When monoclinic MgMn6O12 (space group Cc, No. 9) is calculated with r2SCAN+U, the elastic constant (C46) is 20.1 GPa.
We ran r2SCAN on triclinic Li2Mg2Si4O11 (space group P-1, No. 2) and found that its elastic constant (C45) is 2.1 GPa, its elastic constant (C46) is -5.0 GPa and its elastic constant (C56) is -20.9 GPa.